First-principles data

1. delafossite LaCuO2 (R-3m): r²SCAN ρ 5.33 g/cm3, energy above the lowest-energy combination of other phases 19 meV per atom
2. Cu2Ge3Y2 (Cmcm, #63): r²SCAN ρ 6.83 g/cm3, energy above the lowest-energy combination of other phases 12 meV per atom, E_coh per atom 4.63 eV atom⁻¹, density of states at the Fermi level 0.22 per eV per atom
3. Cu3GaZn2 (P-3m1, #164): r²SCAN ρ 8.57 g/cm3, energy above the lowest-energy combination of other phases 22 meV per atom, E_coh per atom 3.01 eV atom⁻¹, density of states at the Fermi level 0.20 per eV per atom
4. Al2Cu2SiSr (Cmmm, #65): GGA-PBEsol ρ 4.85 g/cm3, density of states at the Fermi level 0.28 per eV per atom
5. Ga (Cmmm, #65): r²SCAN ρ 6.44 g/cm3, energy above the lowest-energy combination of other phases 126 meV per atom, E_coh per atom 2.71 eV atom⁻¹, density of states at the Fermi level 0.37 per eV per atom [experimental value: Ga (Cmce): density 5950 kg/m³ (293 K); Ga (pseudotetragonal, Cmce): cohesive energy 64.9 kcal/mol, or 2.81 eV per atom (heat of sublimation)]
6. GaGePSi (R3m, #160): r²SCAN ρ 4.03 g/cm3, E_coh per atom 3.94 eV atom⁻¹
7. Mg6NbO8 (P2/c): r²SCAN ρ 3.95 g/cm3, E_coh per atom 5.53 eV atom⁻¹
8. Al9P9PbS36Te2 (P1, #1): r2SCAN+rVV10 ρ 2.47 g/cm3, energy above the lowest-energy combination of other phases 39 meV per atom
9. Al2MgP4Si (P-42m, #111): r2SCAN+rVV10 ρ 2.32 g/cm3, E_coh per atom 4.10 eV atom⁻¹
10. Bi2CaZn (I4/mmm, #139): r2SCAN+rVV10 ρ 8.02 g/cm3, energy above the lowest-energy combination of other phases 44 meV per atom, E_coh per atom 2.71 eV atom⁻¹, density of states at the Fermi level 0.17 per eV per atom
11. MgS4Ta2 (Pnnm, #58): r²SCAN ρ 6.83 g/cm3, energy above the lowest-energy combination of other phases -3 meV per atom, E_coh per atom 5.55 eV atom⁻¹
12. Ca4Bi2O (I4/mmm): r²SCAN ρ 5.34 g/cm3, energy above the lowest-energy combination of other phases -59 meV per atom, E_coh per atom 3.98 eV atom⁻¹
13. Gd9NbO28Ti6 (Pm, #6): r²SCAN ρ 6.78 g/cm3, energy above the lowest-energy combination of other phases 27 meV per atom, E_coh per atom 6.98 eV atom⁻¹
14. Ba6O (R-3, #148): r2SCAN+rVV10 ρ 4.03 g/cm3, energy above the lowest-energy combination of other phases 41 meV per atom, E_coh per atom 3.08 eV atom⁻¹, density of states at the Fermi level 0.72 per eV per atom
15. AsGeIrPtS2 (Pca21, #29): r2SCAN+rVV10 ρ 10.00 g/cm3, energy above the lowest-energy combination of other phases 1 meV per atom, E_coh per atom 5.20 eV atom⁻¹
16. chalcopyrite As2GeMg: r2SCAN+rVV10 ρ 4.20 g/cm3, energy above the lowest-energy combination of other phases 13 meV per atom, E_coh per atom 3.35 eV atom⁻¹
17. As2Cl2Zn (R-3m, #166): rev-vdW-DF2 ρ 3.98 g/cm3, energy above the lowest-energy combination of other phases 41 meV per atom
18. stannite Cu2HgSiTe4 (I-42m): r²SCAN ρ 6.43 g/cm3, energy above the lowest-energy combination of other phases 0 meV per atom, E_coh per atom 2.90 eV atom⁻¹ [experimental value: density 6.5416 g/cm³ (tetragonal, calculated from X-ray cell)]
19. AuO4Ra2 (I4/mmm, #139): r²SCAN ρ 9.71 g/cm3, E_coh per atom 4.22 eV atom⁻¹, density of states at the Fermi level 0.08 per eV per atom
20. CoAl5Te3O18 (P42nm): r²SCAN ρ 5.53 g/cm3, energy above the lowest-energy combination of other phases 0 meV per atom, E_coh per atom 5.17 eV atom⁻¹
21. MnN2Rb (Cmce, #64): r²SCAN ρ 4.11 g/cm3, energy above the lowest-energy combination of other phases 6 meV per atom, E_coh per atom 3.75 eV atom⁻¹, density of states at the Fermi level 0.20 per eV per atom
22. Ba2Bi2Ca (Pnma, #62): r2SCAN+rVV10 ρ 6.11 g/cm3, E_coh per atom 3.51 eV atom⁻¹
23. P6TaV2 (C2/m, #12): r²SCAN ρ 5.99 g/cm3, energy above the lowest-energy combination of other phases 26 meV per atom, E_coh per atom 4.84 eV atom⁻¹, density of states at the Fermi level 0.08 per eV per atom
24. La2Os3Ru (R-3m, #166): revTPSS ρ 14.03 g/cm3, density of states at the Fermi level 1.20 per eV per atom